YCuOSe (space group No. 129) | DFT (r2SCAN) | hole conductivity effective mass (directional harmonic mean): 0.662 m_0
RbLiH2Cl4 (space group I222) | DFT-PBEsol | hole conductivity effective mass (directional harmonic mean): 1.615 m_0 | Hill-averaged shear modulus G_H: 6.42 GPa | VRH Young's modulus: 16.77 GPa | VRH Poisson's ratio: 0.305 | polycrystalline longitudinal elastic wave velocity v_l: 3.230 km s⁻¹ | v_t (polycrystal): 1.709 km s⁻¹
NaZnHgGaO4 (space group No. 82) | DFT (r2SCAN) | hole conductivity effective mass (directional harmonic mean): 0.633 m_0 | enthalpy of mixing ΔH_mix from the I-42m end members NaHg2GaO4 and NaZn2GaO4: -15.02 meV per atom
Si3GeS4Se4 (space group No. 1) | rev-vdW-DF2 (remark: doubtful) | hole conductivity effective mass (directional harmonic mean): 2.228 m_0
Nb2Mo2O11 (space group R-3m), sheet, 1 layer | HSE12 (remark: doubtful) | hole conductivity effective mass (directional harmonic mean): 1.395 m_0
ZnBi2F12 (space group No. 2) | rVV10 (remark: doubtful) | hole conductivity effective mass (directional harmonic mean): 7.773 m_0
MgZn2Cd3S2Se4 (space group Cm) | DFT (r2SCAN) | hole conductivity effective mass (directional harmonic mean): 0.383 m_0 | enthalpy of mixing ΔH_mix from the Cm end members MgZn5S2Se4 and MgCd5S2Se4: 1.973 meV per atom
Al4GaN3As2 (space group No. 1) | DFT (LDA) (remark: doubtful) | hole conductivity effective mass (directional harmonic mean): 1.485 m_0
GaSF (space group No. 58) | rVV10 | hole conductivity effective mass (directional harmonic mean): 0.939 m_0
ZrGe2O6 (space group P-31m) | DFT (LDA) (remark: doubtful) | hole conductivity effective mass (directional harmonic mean): 1.841 m_0
Sc4Ta3NbO16 (space group C2) | DFT (r2SCAN) (remark: doubtful) | hole conductivity effective mass (directional harmonic mean): 2.552 m_0
Mg2PbF6 (space group No. 162) | DFT (LDA) (remark: doubtful) | hole conductivity effective mass (directional harmonic mean): 1.194 m_0
In5AlAs2P4 (space group No. 1) | DFT (r2SCAN) | hole conductivity effective mass (directional harmonic mean): 0.216 m_0 | enthalpy of mixing ΔH_mix from the R3 end members In5AlAs6 and In5AlP6: 2.509 meV per atom
Mg2Pb3S3Se2 (space group No. 160) | DFT-PBEsol | hole conductivity effective mass (directional harmonic mean): 0.231 m_0
CsTl3Cd2Ti2O8 (space group No. 81) | mBJ | hole conductivity effective mass (directional harmonic mean): 1.862 m_0 | median photon energy of the optical transitions: 7.191 eV
Cu3Al2InSe6 (space group C2) | optB88-vdW | hole conductivity effective mass (directional harmonic mean): 0.359 m_0 | enthalpy of mixing ΔH_mix from the P-4m2 end members CuAlSe2 and CuInSe2: -8.494 meV per atom